Simulation summary

Formula  Space group  Theory  Result
NbNi2B4  Immm  r²SCAN  ħω_p 4.19 eV; v_F,rms 3.83 ×10⁵ m/s; ρ_0 × λ 11.9 ×10⁻¹⁶ Ω m²; ħω_p,min 2.77 eV; maximum plasma frequency 5.17 eV; best-axis ρλ 7.65 ×10⁻¹⁶ Ω m²
Ti₃FeCo₂  #164  r²SCAN  ħω_p 4.03 eV; v_F,rms 4.20 ×10⁵ m/s; ρ_0 × λ 13.3 ×10⁻¹⁶ Ω m²; ħω_p,min 3.88 eV; maximum plasma frequency 4.10 eV; best-axis ρλ 12.9 ×10⁻¹⁶ Ω m²
Sc3Se3S  I4132  r²SCAN  ħω_p 2.68 eV; v_F,rms 3.79 ×10⁵ m/s; ρ_0 × λ 27.0 ×10⁻¹⁶ Ω m²
Ti₂TaPd₉  #123  r²SCAN  ħω_p 2.62 eV; v_F,rms 2.43 ×10⁵ m/s; ρ_0 × λ 21.7 ×10⁻¹⁶ Ω m²; ħω_p,min 2.41 eV; maximum plasma frequency 2.72 eV; best-axis ρλ 19.2 ×10⁻¹⁶ Ω m²
La2MgCu4Al3  P-4m2  r²SCAN  ħω_p 3.90 eV; v_F,rms 4.14 ×10⁵ m/s; ρ_0 × λ 14.8 ×10⁻¹⁶ Ω m²; ħω_p,min 3.16 eV; maximum plasma frequency 4.22 eV; best-axis ρλ 12.6 ×10⁻¹⁶ Ω m²
LiPrSn  P63mc  r²SCAN  ħω_p 1.57 eV; v_F,rms 3.57 ×10⁵ m/s; ρ_0 × λ 77.8 ×10⁻¹⁶ Ω m²; ħω_p,min 1.38 eV; maximum plasma frequency 1.66 eV; best-axis ρλ 72.7 ×10⁻¹⁶ Ω m²
NbRh₃Zn₂  #123  r²SCAN  ħω_p 3.06 eV; v_F,rms 3.40 ×10⁵ m/s; ρ_0 × λ 21.0 ×10⁻¹⁶ Ω m²; ħω_p,min 3.02 eV; maximum plasma frequency 3.08 eV; best-axis ρλ 18.6 ×10⁻¹⁶ Ω m²
Zr₃NiRu₂Ga₃  #189  r²SCAN  ħω_p 3.34 eV; v_F,rms 3.33 ×10⁵ m/s; ρ_0 × λ 16.0 ×10⁻¹⁶ Ω m²; ħω_p,min 2.21 eV; maximum plasma frequency 4.87 eV; best-axis ρλ 7.65 ×10⁻¹⁶ Ω m²
Y2AgIn3  Fmmm  r²SCAN  ħω_p 3.70 eV; v_F,rms 5.03 ×10⁵ m/s; ρ_0 × λ 19.3 ×10⁻¹⁶ Ω m²; ħω_p,min 3.47 eV; maximum plasma frequency 3.85 eV; best-axis ρλ 17.8 ×10⁻¹⁶ Ω m²
Mn₃FeNi₁₂  #123  r²SCAN  ħω_p 5.28 eV; v_F,rms 5.30 ×10⁵ m/s; ρ_0 × λ 11.3 ×10⁻¹⁶ Ω m²; ħω_p,min 5.13 eV; maximum plasma frequency 5.35 eV; best-axis ρλ 10.6 ×10⁻¹⁶ Ω m²
ScHf₇Zr₂  #65  r²SCAN  ħω_p 2.97 eV; v_F,rms 3.04 ×10⁵ m/s; ρ_0 × λ 18.1 ×10⁻¹⁶ Ω m²; ħω_p,min 2.95 eV; maximum plasma frequency 2.99 eV; best-axis ρλ 17.0 ×10⁻¹⁶ Ω m²
FeCoNi6  P4/mmm  r²SCAN  ħω_p 6.50 eV; v_F,rms 4.46 ×10⁵ m/s; ρ_0 × λ 7.81 ×10⁻¹⁶ Ω m²; ħω_p,min 6.30 eV; maximum plasma frequency 6.60 eV; best-axis ρλ 7.57 ×10⁻¹⁶ Ω m²
TmZn2  Imma  r²SCAN  ħω_p 4.48 eV; v_F,rms 5.67 ×10⁵ m/s; ρ_0 × λ 14.7 ×10⁻¹⁶ Ω m²; ħω_p,min 3.84 eV; maximum plasma frequency 5.14 eV; best-axis ρλ 12.5 ×10⁻¹⁶ Ω m²
LaY3Mg2  P4/mmm  r²SCAN  ħω_p 2.99 eV; v_F,rms 3.25 ×10⁵ m/s; ρ_0 × λ 19.2 ×10⁻¹⁶ Ω m²; ħω_p,min 2.36 eV; maximum plasma frequency 3.25 eV; best-axis ρλ 16.6 ×10⁻¹⁶ Ω m²
YRhIr₂B₂  #65  r²SCAN  ħω_p 4.49 eV; v_F,rms 5.83 ×10⁵ m/s; ρ_0 × λ 14.9 ×10⁻¹⁶ Ω m²; ħω_p,min 3.02 eV; maximum plasma frequency 6.44 eV; best-axis ρλ 7.68 ×10⁻¹⁶ Ω m²
SrAu₅Al₂  #71  r²SCAN  ħω_p 5.53 eV; v_F,rms 8.58 ×10⁵ m/s; ρ_0 × λ 14.2 ×10⁻¹⁶ Ω m²; ħω_p,min 4.69 eV; maximum plasma frequency 6.10 eV; best-axis ρλ 11.6 ×10⁻¹⁶ Ω m²
YCoGa  #62  r²SCAN  ħω_p 2.44 eV; v_F,rms 2.64 ×10⁵ m/s; ρ_0 × λ 23.5 ×10⁻¹⁶ Ω m²; ħω_p,min 1.86 eV; maximum plasma frequency 2.98 eV; best-axis ρλ 16.7 ×10⁻¹⁶ Ω m²
Pu₇AsCl₁₂  #148  r2SCAN+U  ħω_p 0.23 eV; v_F,rms 0.52 ×10⁵ m/s; ρ_0 × λ 531 ×10⁻¹⁶ Ω m²; ħω_p,min 0.22 eV; maximum plasma frequency 0.24 eV; best-axis ρλ 456 ×10⁻¹⁶ Ω m²
BaCaAuTe₃  #63  r2SCAN+rVV10  ħω_p 2.04 eV; v_F,rms 3.13 ×10⁵ m/s; ρ_0 × λ 38.2 ×10⁻¹⁶ Ω m²; ħω_p,min 1.55 eV; maximum plasma frequency 2.50 eV; best-axis ρλ 26.3 ×10⁻¹⁶ Ω m²
K₂Mo₃As₃  #187  r2SCAN+rVV10  ħω_p 1.64 eV; v_F,rms 2.75 ×10⁵ m/s; ρ_0 × λ 59.7 ×10⁻¹⁶ Ω m²; ħω_p,min 0.71 eV; maximum plasma frequency 2.65 eV; best-axis ρλ 25.8 ×10⁻¹⁶ Ω m²
NdNiIn₄  #63  r²SCAN  ħω_p 4.12 eV; v_F,rms 6.30 ×10⁵ m/s; ρ_0 × λ 19.9 ×10⁻¹⁶ Ω m²; ħω_p,min 3.13 eV; maximum plasma frequency 4.79 eV; best-axis ρλ 15.4 ×10⁻¹⁶ Ω m²
Ra₄AsBr₄  #12  r2SCAN+rVV10  ħω_p 1.95 eV; v_F,rms 3.96 ×10⁵ m/s; ρ_0 × λ 55.1 ×10⁻¹⁶ Ω m²; ħω_p,min 1.21 eV; maximum plasma frequency 2.48 eV; best-axis ρλ 35.0 ×10⁻¹⁶ Ω m²
Fe2Ir3  R-3m  r²SCAN  ħω_p 5.96 eV; v_F,rms 4.60 ×10⁵ m/s; ρ_0 × λ 7.25 ×10⁻¹⁶ Ω m²; ħω_p,min 2.94 eV; maximum plasma frequency 6.99 eV; best-axis ρλ 5.59 ×10⁻¹⁶ Ω m²
SrLaTe₂  #164  r2SCAN+rVV10  ħω_p 2.60 eV; v_F,rms 4.69 ×10⁵ m/s; ρ_0 × λ 36.7 ×10⁻¹⁶ Ω m²; ħω_p,min 0.45 eV; maximum plasma frequency 3.16 eV; best-axis ρλ 24.8 ×10⁻¹⁶ Ω m²